At the PET-OMat-S (machine-learned potential) level, the Sb_As (q = 0) defect in In2GaAs2Sb (space group Cm, #8) (30-atom cell, from the pure elements) shows a defect formation energy of 0.38 eV. According to LDA, the As_P defect in Pd5InP (space group P4/mmm, #123) (25% As) has a density of states within about 0.4 eV of the Fermi level of 0.223 states/eV per atom. According to HSE06@PBE, a 2D slab of As2Sb2SeS5 has a calculated band gap of 0.84 eV. According to r2SCAN, the V_N (q = 0) defect (next to 1 B) in AlBN2 (space group R3m, #160) (28-atom cell, from the pure elements) (remark: doubtful) has a defect formation energy of 4.91 eV. According to PBEsol, the v_Ge (q = 0) defect in VGe3 (space group Pm-3n, #223) (32-atom cell) has a mean outward shift of the defect site's first shell of neighbours of -0.094 Å and a largest shift of a host atom of 0.334 Å. According to PBE+D3(BJ), the Li_Zn defect in Zn2GaAl3O8 (space group R-3m, #166) (1 in 4) (remark: doubtful: it includes the strain energy of another functional's geometry) has a substitution energy of 0.94 eV. At the PBE+D3(BJ) level, 3R-MoSSe (space group R3m) shows a hole mass (harmonic mean over directions) of 0.763 m_e. At the CHGNet 0.3.0 (machine-learned potential) level, NaInO2 (space group R-3m, #166) shows a volume of 12.9 Å³ per atom. At the LDA level, a sheet of 1T-PtSe2 (space group P-3m1) (3 layers) shows a work function of 4.99 eV. According to PBE, Ag2BiNbO6 (space group R3, #146) has an energy of formation of -1.14 eV per atom. According to LDA+SOC, a film, in (001) orientation, of MgPt2Al (about 10 Å thick (on the ordered crystal's own axes), with Cd for the outermost Mg) has a work function of 4.61 eV. According to PBE, hcp Tc(10-10) surface (space group P6_3/mmc, #194) (14.1 Å film) has a work function of 4.49 eV. When Tc (P63/mmc) is measured, the work function is 4.58 eV (polycrystal).